BaAl<sub>2</sub>Sb<sub>2</sub>O<sub>7</sub> in #155, antisite Sb on the Al sublattice
functional: r2SCAN with HSE06 band edges
remark: further charges may be stable
full width at half maximum of the emission band at room temperature for electron capture at charge +1: 0.68 eV

B1 SrO, Sr vacancy defect
functional: r2SCAN with HSE06 band edges
full width at half maximum of the emission band at room temperature for electron capture at charge -1: 0.54 eV

Si<sub>2</sub>(CN<sub>2</sub>)N<sub>2</sub> in #41, antisite N on the Si sublattice
functional: HSE06
full width at half maximum of the emission band at room temperature for electron capture at charge 0: 0.84 eV

CaAl<sub>2</sub>SiO<sub>6</sub> in #9, Ce substitutional on Ca
functional: r2SCAN with HSE06 band edges
remark: further charges may be stable
full width at half maximum of the emission band at room temperature for electron capture at charge +2: 0.67 eV

SbAsSe<sub>3</sub> in #62, antisite Se on the As sublattice
functional: r2SCAN+rVV10 with HSE06 band edges
remark: further charges may be stable
emission FWHM at room temperature for hole capture in charge state -1: 0.26 eV

Ca2Hf7O16 in R-3, V on Hf's site, site 3a at 0 0 0
functional: r2SCAN with HSE06 band edges
remark: further charges may be stable
emission FWHM at room temperature for hole capture in charge state -1: 0.67 eV

RbDyS2 in R-3m, S vacancy
functional: r2SCAN+rVV10 with HSE06 band edges
remark: further charges may be stable
emission FWHM at room temperature for hole capture in charge state +1: 0.46 eV

Ba<sub>2</sub>HfSe<sub>2</sub>S<sub>2</sub> in #139, Ba vacancy defect
functional: r2SCAN+rVV10 with HSE06 band edges
remark: further charges may be stable
full width at half maximum of the emission band at room temperature for electron capture at charge +3: 0.30 eV